r2SCAN+rVV10 with HSE06 band edges run on V2O5 in Cmcm, Ti on V's site finished: unpaired electrons (charge +3) = 0.00, unpaired electrons (charge +2) = 1, unpaired electrons (charge +1) = 0.00, unpaired electrons (charge -1) = 0.00
DFT-r2SCAN run on W3TiN4(3 1 0) in Pm-3m, outermost layer W2N2, subsurface TiWN2 and, on the other side, outermost layer TiWN2, subsurface W2N2 finished: mean tensile surface stress averaged over directions = 6.1 N/m
DD-RSH-CAM run on AlBeLa3S7 in P6_3, S-site N, site 6c at 0.08 0.22 0.55 finished: transition level above valence band (+1/-1) = 1.36 eV, transition level below conduction band (+1/-1) = 1.97 eV
DFT-r2SCAN run on GaAu(1 0 0) in Pnma, outermost layer Ga, subsurface 2 Au finished: tensile surface stress averaged over directions = 1.5 N/m
r2SCAN+rVV10 with HSE06 band edges run on orthorhombic GeS in Pnma, interstitial Ge (remark: further charges may be stable) finished: transition level above valence band (+2/0) = 0.68 eV, transition level below conduction band (+2/0) = 1.01 eV
r2SCAN+U run on K2FeSO4F3(1 0 0) in Pbcn, outermost layer K, subsurface F finished: surface energy = 0.3 J/m2
DFT-r2SCAN run on Co3Ti2Si(0001) in P6_3/mmc, outermost layer Ti, subsurface Si finished: work function = 4.0 eV
r2SCAN+rVV10 with HSE06 band edges run on Hf2TeS6 in C2/m, Hf interstitial, in the growth that favours it most (remark: further charges may be stable) finished: formation energy with Fermi level at valence band top (charge +4) = -3.71 eV, formation energy with Fermi level at valence band top (charge +3) = -2.07 eV, formation energy with Fermi level at valence band top (charge +2) = -0.38 eV, formation energy with Fermi level at valence band top (charge +1) = 1.35 eV, formation energy with Fermi level at valence band top (charge 0) = 3.10 eV